Simulation summary

| crystal | case | functional | remark | result |
|---|---|---|---|---|
| the reaction Al(MeCp)I* → AlI* + (MeCp)* on Al-terminated D023-ZrAl3(110) | - | rev-vdW-DF2 | - | Al–C distance in the transition state, breaking bond 2.51 Å; transition-state imaginary-mode wavenumber with immobile slab atoms, sign dropped 9 cm-1; Q_ads^TS (Bader, net) -0.91 e; zero-point energy correction to the forward activation energy -0.03 eV |
| reaction AlH(CH3)2* → AlH(CH3)* + CH3* on Al/Ir-terminated IrAl(110) precovered with 7.8 CH3 per nm² | 1.02 nm² of surface per periodic cell | rev-vdW-DF2 | the saddle has no imaginary mode on a rigid slab; the surface itself rearranges; the layer rearranges into a higher form than its reference, and a lower one may exist | Al–C distance in the transition state, breaking bond 2.81 Å; Q_ads^TS (Bader, net) 0.48 e; zero-point energy correction to the forward activation energy 0.05 eV |
| reaction Al(CH3CH(CH2)CH3)(iPr-amd)* → Al(iPr-amd)* + CH3CH(CH2)CH3* on Al/Cu-terminated η2-CuAl(001) (axes b < c < a) | iPr-amd: N,N'-diisopropylacetamidinate | rev-vdW-DF2 | - | Al–C distance in the transition state, breaking bond 3.03 Å; transition-state imaginary-mode wavenumber with immobile slab atoms, sign dropped 26 cm-1; Q_ads^TS (Bader, net) 0.09 e; zero-point energy correction to the forward activation energy -0.03 eV |
| reaction Al(CH3CH(CH2)CH3)(dmap)* → Al(dmap)* + CH3CH(CH2)CH3* on Al-terminated Ni2Al3(10-11) | dmap: 1-dimethylamino-2-propoxide | rev-vdW-DF2 | - | Al–C distance in the transition state, breaking bond 2.44 Å; transition-state imaginary-mode wavenumber with immobile slab atoms, sign dropped 132 cm-1; Q_ads^TS (Bader, net) -0.85 e; zero-point energy correction to the forward activation energy -0.03 eV |
| reaction Al(CH3)2Cl* → Al(CH3)Cl* + CH3* on Al-terminated θ-CuAl2(001) precovered with 3.8 (Cp) per nm² | 1.83 nm² of surface per periodic cell | rev-vdW-DF2 | the barrier may be far too high, as the path may not begin at the reactant's lowest pose; the layer rearranges into a higher form than its reference, and a lower one may exist; the search may have missed a lower arrangement of the layer | Al–C distance in the transition state, breaking bond 2.54 Å; transition-state imaginary-mode wavenumber with immobile slab atoms, sign dropped 79 cm-1; Q_ads^TS (Bader, net) -1.15 e; zero-point energy correction to the forward activation energy 0.01 eV |
| the reaction Al(Me-amd)(CH3)* → Al(Me-amd)* + CH3* on Al-terminated NiAl(100) | Me-amd: N,N'-dimethylacetamidinate | rev-vdW-DF2 | the barrier may be too low, as DFT didn't follow the whole path | Al–C distance in the transition state, breaking bond 2.56 Å; transition-state imaginary-mode wavenumber with immobile slab atoms, sign dropped 116 cm-1; Q_ads^TS (Bader, net) -2.62 e; zero-point energy correction to the forward activation energy -0.04 eV |
| the reaction Al(CH3)3* → Al(CH3)2* + CH3* on Al/Rh-terminated RhAl(110) precovered with 5.9 Cl per nm² | 1.01 nm² cell | rev-vdW-DF2 | the layer rearranges into a higher form than its reference, and a lower one may exist | Al–C distance in the transition state, breaking bond 2.48 Å; transition-state imaginary-mode wavenumber with immobile slab atoms, sign dropped 45 cm-1; Q_ads^TS (Bader, net) 0.41 e; zero-point energy correction to the forward activation energy -0.02 eV |